Calculated properties

With LDA, we obtain for the (101) facet of CoCeSb2 (#129) (slab thickness = 7.8 Å) (remark: doubtful: it includes the strain energy of another functional's geometry) an E_surf of 1.0 J m-2. With MACE-MPA-0 (machine-learned potential), we obtain for Zn4Se5O3 (P-43m) a largest normal-mode wavenumber at the simulation cell's Brillouin-zone center of 288.7 1/cm. With MS1, we obtain for NbTa3N5 (#8) a calculated energy gap of 0.0 eV. With r²SCAN, we obtain for B at the C position (B(C)) in ZnV4GeC2 (#187) (1 of 8 replaced) an energy of substitution of 0.8 eV.